We ran r2SCAN on a phosphorus dopant on an oxygen site in B-O₅Ta₂ (8f position, CN = 2 (Ta), average neighbour distance 1.92 Å) and found that its distance between P and its nearest neighbor Ta in the -1 charge state is 2.24 Å and its off-center distance of the P dopant, charge state -1 is 0.79 Å.